rhombohedral ordered Hg0.2Cd0.8O (R-3m, rhombohedral) by G0W0 from r2SCAN (with r2SCAN's spin-orbit coupling added) -> theoretical G0W0+SOC direct band gap 1.08 eV, theoretical energy of the minimum direct gap above Eg in G₀W₀ with SO coupling 0.03 eV
InAl2N3 (Cmc21) by G0W0 from r2SCAN (with r2SCAN's spin-orbit coupling added) -> theoretical G0W0+SOC direct band gap 3.91 eV, theoretical energy of the minimum direct gap above Eg in G₀W₀ with SO coupling 0.00 eV
tetragonal InCdAgS3 (I-42d, tetragonal) by G0W0 from r2SCAN (with r2SCAN's spin-orbit coupling added) -> theoretical G0W0+SOC direct band gap 1.66 eV, theoretical energy of the minimum direct gap above Eg in G₀W₀ with SO coupling 0.00 eV
elpasolite LaNaCs2Br6 (Fm-3m, cubic) by G0W0 from r2SCAN (with r2SCAN's spin-orbit coupling added) -> theoretical G0W0+SOC direct band gap 6.97 eV, theoretical energy of the minimum direct gap above Eg in G₀W₀ with SO coupling 0.00 eV
cubic AlSb (F-43m, cubic) by G0W0 from r2SCAN (with r2SCAN's spin-orbit coupling added) -> theoretical G0W0+SOC direct band gap 2.23 eV, theoretical energy of the minimum direct gap above Eg in G₀W₀ with SO coupling 0.41 eV
double perovskite SnMgLa2O6 by G0W0 from r2SCAN (with r2SCAN's spin-orbit coupling added) -> theoretical G0W0+SOC direct band gap 6.76 eV, theoretical energy of the minimum direct gap above Eg in G₀W₀ with SO coupling 0.21 eV
cubic HfCa6O8 (Fm-3m, cubic) by G0W0 from r2SCAN (with r2SCAN's spin-orbit coupling added) -> theoretical G0W0+SOC direct band gap 6.94 eV, theoretical energy of the minimum direct gap above Eg in G₀W₀ with SO coupling 0.00 eV
tetragonal ZnCd2MgTe4 (I-4, tetragonal) by G0W0 from r2SCAN (with r2SCAN's spin-orbit coupling added) -> theoretical G0W0+SOC direct band gap 2.25 eV, theoretical energy of the minimum direct gap above Eg in G₀W₀ with SO coupling 0.00 eV
orthorhombic Ag2S3 (Fdd2, orthorhombic) by G0W0 from r2SCAN (with r2SCAN's spin-orbit coupling added) -> theoretical G0W0+SOC direct band gap 2.07 eV, theoretical energy of the minimum direct gap above Eg in G₀W₀ with SO coupling 0.04 eV
rhombohedral AlS (R3m, rhombohedral) by G0W0 from r2SCAN -> theoretical G0W0+SOC direct band gap 3.95 eV, theoretical energy of the minimum direct gap above Eg in G₀W₀ with SO coupling 0.93 eV
monoclinic AlCd2AgSe2S2 (Cm, monoclinic) by G0W0 from r2SCAN (with r2SCAN's spin-orbit coupling added) -> theoretical G0W0+SOC direct band gap 1.84 eV, theoretical energy of the minimum direct gap above Eg in G₀W₀ with SO coupling 0.00 eV
Rb2Mo(O2)4 (P21/c) by G0W0 from r2SCAN (with r2SCAN's spin-orbit coupling added) -> theoretical G0W0+SOC direct band gap 4.58 eV, theoretical energy of the minimum direct gap above Eg in G₀W₀ with SO coupling 0.07 eV
trigonal Pb2K2Ge2O7 (P-3, trigonal) by G0W0 from r2SCAN (with r2SCAN's spin-orbit coupling added) -> theoretical G0W0+SOC direct band gap 5.20 eV, theoretical energy of the minimum direct gap above Eg in G₀W₀ with SO coupling 0.26 eV
anti-Ruddlesden-Popper Sr4Sb2O (I4/mmm) by G0W0 from r2SCAN (with r2SCAN's spin-orbit coupling added) -> theoretical G0W0+SOC direct band gap 2.03 eV, theoretical energy of the minimum direct gap above Eg in G₀W₀ with SO coupling 0.15 eV
tetragonal InAgGeSe4 (I-4, tetragonal) by G0W0 from r2SCAN (with r2SCAN's spin-orbit coupling added) -> theoretical G0W0+SOC direct band gap 1.93 eV, theoretical energy of the minimum direct gap above Eg in G₀W₀ with SO coupling 0.00 eV
monoclinic ScSb3Se6 (P21/m, monoclinic) by G0W0 from r2SCAN (with r2SCAN's spin-orbit coupling added) -> theoretical G0W0+SOC direct band gap 0.89 eV, theoretical energy of the minimum direct gap above Eg in G₀W₀ with SO coupling 0.00 eV
monoclinic NbLaCaSrO6 (Pc, monoclinic) by G0W0 from r2SCAN (with r2SCAN's spin-orbit coupling added) -> theoretical G0W0+SOC direct band gap 5.88 eV, theoretical energy of the minimum direct gap above Eg in G₀W₀ with SO coupling 0.11 eV
MgGa2Te4 (I-4) by G0W0 from r2SCAN (with r2SCAN's spin-orbit coupling added) -> theoretical G0W0+SOC direct band gap 2.52 eV, theoretical energy of the minimum direct gap above Eg in G₀W₀ with SO coupling 0.20 eV
rhombohedral Al2Ca3O6 (R-3m, rhombohedral) by G0W0 from r2SCAN -> theoretical G0W0+SOC direct band gap 5.86 eV, theoretical energy of the minimum direct gap above Eg in G₀W₀ with SO coupling 0.07 eV
rhombohedral MgSiF6 (R-3, rhombohedral) by G0W0 from r2SCAN -> theoretical G0W0+SOC direct band gap 13.92 eV, theoretical energy of the minimum direct gap above Eg in G₀W₀ with SO coupling 0.00 eV
HgZn2S3 (Fdd2) by G0W0 from r2SCAN (with r2SCAN's spin-orbit coupling added) -> theoretical G0W0+SOC direct band gap 2.26 eV, theoretical energy of the minimum direct gap above Eg in G₀W₀ with SO coupling 0.00 eV
monoclinic Sr5As2P6 (C2/m, monoclinic) by G0W0 from r2SCAN (with r2SCAN's spin-orbit coupling added) -> theoretical G0W0+SOC direct band gap 2.11 eV, theoretical energy of the minimum direct gap above Eg in G₀W₀ with SO coupling 0.16 eV
monoclinic Zn2HgTe3 (Cc, monoclinic) by G0W0 from r2SCAN (with r2SCAN's spin-orbit coupling added) -> theoretical G0W0+SOC direct band gap 1.28 eV, theoretical energy of the minimum direct gap above Eg in G₀W₀ with SO coupling 0.00 eV
AuGeI5 (C2/c) by G0W0 from r2SCAN (with r2SCAN's spin-orbit coupling added) -> theoretical G0W0+SOC direct band gap 2.66 eV, theoretical energy of the minimum direct gap above Eg in G₀W₀ with SO coupling 0.09 eV
SiSe (Cmc21) by G0W0 from r2SCAN (with r2SCAN's spin-orbit coupling added) -> theoretical G0W0+SOC direct band gap 1.19 eV, theoretical energy of the minimum direct gap above Eg in G₀W₀ with SO coupling 0.05 eV
monoclinic Rb2SiS3 (C2/m, monoclinic) by G0W0 from r2SCAN (with r2SCAN's spin-orbit coupling added) -> theoretical G0W0+SOC direct band gap 5.24 eV, theoretical energy of the minimum direct gap above Eg in G₀W₀ with SO coupling 0.08 eV
tetragonal BeSiP2 (I-42d, tetragonal) by G0W0 from r2SCAN -> theoretical G0W0+SOC direct band gap 2.12 eV, theoretical energy of the minimum direct gap above Eg in G₀W₀ with SO coupling 0.00 eV
orthorhombic AlIn2N3 (Cmc21, orthorhombic) by G0W0 from r2SCAN (with r2SCAN's spin-orbit coupling added) -> theoretical G0W0+SOC direct band gap 2.20 eV, theoretical energy of the minimum direct gap above Eg in G₀W₀ with SO coupling 0.00 eV
cubic ordered In0.25Al0.75As (P-43m, cubic) by G0W0 from r2SCAN (with r2SCAN's spin-orbit coupling added) -> theoretical G0W0+SOC direct band gap 2.35 eV, theoretical energy of the minimum direct gap above Eg in G₀W₀ with SO coupling 0.00 eV
rhombohedral AlBiO3 by G0W0 from r2SCAN (with r2SCAN's spin-orbit coupling added) -> theoretical G0W0+SOC direct band gap 3.96 eV, theoretical energy of the minimum direct gap above Eg in G₀W₀ with SO coupling 0.06 eV
rhombohedral ordered Ba0.5Sr0.5O (R-3m, rhombohedral) by G0W0 from r2SCAN (with r2SCAN's spin-orbit coupling added) -> theoretical G0W0+SOC direct band gap 4.58 eV, theoretical energy of the minimum direct gap above Eg in G₀W₀ with SO coupling 0.00 eV
B1 MgS by G0W0 from r2SCAN -> theoretical G0W0+SOC direct band gap 5.80 eV, theoretical energy of the minimum direct gap above Eg in G₀W₀ with SO coupling 0.94 eV